Computed values

Compound	Symmetry	System	Theory	Result	experiment
HfZr3O	Pm-3m	-	r2SCAN meta-GGA	E_surf for the lowest-energy termination of the most easily formed face 1.42 J/m²; work function ϕ of the energetically favoured termination of the easiest-to-form crystal face 2.90 eV	-
Ag2Sn2Sr	I4/mmm	(112) facet	r2SCAN+rVV10	surface energy 0.84 J/m²	-
Be6Cd23GeSe30	P1	-	HSEsol	mean atomic volume 25.2 Å3/atom	-
hexagonal Si3Ti5	-	-	r2SCAN+rVV10	elongation of the equilibrium crystal shape 1; particle flatness (Wulff model) 1.14; fractional area of the dominant set of symmetry-equivalent faces on the Wulff polyhedron 31 %; average surface energy γ_avg of the Wulff particle 2.496 J/m²; formation energy of a 5 nm nanoparticle -0.524 eV/atom; ECS sphericity 0.97	-
orthorhombic CdCu2GeSe4	-	-	r2SCAN meta-GGA	mean atomic volume 23.1 Å3/atom	-
GeO8Ti3	Cmmm	(010) facet	r2SCAN meta-GGA	surface energy 0.69 J/m²	-
Ca3MoO6	R-3	interstitial calcium (Ca_i)	the study of a defect in HSE06 (with r2SCAN's lattice and size correction)	donor level below the CBM (HSE06) 0.88 eV; HSE06 trap depth of the deepest defect level, relative to the nearest band edge 1.18 eV	-
B2 CoAl	Pm-3m	(210) surface, slab: large	RPBE	nitrogen adsorption energy calculated with the RPBE functional -1.15 eV; oxygen adsorption energy calculated with the RPBE functional -1.02 eV; nitrogen adsorption energy minus oxygen adsorption energy calculated with the RPBE functional -0.127 eV	-
orthorhombic perovskite O3SrZr	Pnma	-	r2SCAN0	calculated E_gap 6.51 eV	-
Fe8TaO4(PO4)7	P1	(100) surface	r2SCAN+U	surface energy 0.49 J/m²	-
Hf4N3	R-3m	-	r2SCAN meta-GGA	D_calc 13.55 g/cm^3; cohesive energy of the solid 7.38 eV/atom; DOS at the Fermi level 0.292 per eV per atom	-
TaAs	I41md	-	r2SCAN meta-GGA	formation enthalpy -0.64 eV/atom	-
V2CP MAX phase	P63/mmc	(10-10) surface	RPBE	oxygen adsorption energy calculated with the RPBE functional -0.04 eV	-
AlMn2	I4/mmm	-	r2SCAN meta-GGA	G 76 GPa; E 177 GPa	-
Cu2InGaSe4	I-4	-	HSE06 hybrid DFT	mean atomic volume 23.5 Å3/atom	-
Ca2GaO6Sb	R-3	-	r2SCAN meta-GGA	D_calc 5.31 g/cm^3; E_compound − E_competing phases 22 meV/atom; cohesive energy of the solid 5.13 eV/atom	-
GaLiMg6O8	Fm-3m	-	r2SCAN meta-GGA	ε_∞ (r2SCAN) 3.12	-
B3 AlSb	-	-	r2SCAN+rVV10	splitting between the lowest and next conduction bands at the conduction band minimum 0.39 eV; smallest energy separation to the next band among states near the valence band maximum 0.00 eV; m_h* along the lightest direction 0.38 m_e; largest principal effective mass of holes 0.38 m_e; magnitude of the exchange splitting of the valence band edge 0.00 eV; splitting between the top two valence bands at the VBM 0.00 eV	hole mass = 0.4 m_e (mean value)
MnPt5	C2/m	-	r2SCAN meta-GGA	G 76 GPa; E 206 GPa	-
CoLa12Ni23Rh36	P-6m2	-	r2SCAN meta-GGA	largest site-resolved magnetic moment 2.02 Bohr magnetons; saturation magnetisation μ_0M_s 0.02 T; magnitude of the spin polarization at the Fermi level 0.00 %; magnetic energy difference ΔE = E_other − E_FM (lowest-energy other order) 4 meV per magnetic atom	-
CaSnSiO5	C2/c	-	r2SCAN meta-GGA	D_calc 4.52 g/cm^3; E_compound − E_competing phases -3 meV/atom; cohesive energy of the solid 5.78 eV/atom	density = 4.3 g/cm³ (malayaite)
CaCdGe	P-62m	(11-21) facet	r2SCAN meta-GGA	r2SCAN molecular adsorption energy of H2 -0.12 eV	-
Sc3AlN	Pm-3m	(110) surface	r2SCAN+rVV10	WF 2.80 eV	-
MgO4SnZn	P4_122	-	r2SCAN+rVV10	G 75 GPa; E 194 GPa	-